hybrid DFT (HSE06) predicts that an O atom (bonded to 1 Ga at 1.83 Å, 1 Zn at 2.03 Å and 1 In at 2.15 Å; 2.7 Å from the defect's centre; 3.9 Å into the amorphous InGaZnO4 from the interface) at an O vacancy with added H (charge +3; 1.8 Å into the amorphous InGaZnO4 from the interface) in a stack of a-SiO2/a-InGaZnO4 stack (remark: one small model of the interface; includes a wider rearrangement of the stack; atoms move off their sites; the passivant doesn't stay bonded at the defect) has an intrinsic-atomic-orbital (IAO) charge of O (ground state) of -0.95 e.

ωB97X-D3(BJ) gives gaseous GaCl(NEtMe)⁺ (singlet, cation of: chloro(ethylmethylamido)gallium) (remark: the ion is at best metastable) a zero-point energy of 3.055 eV.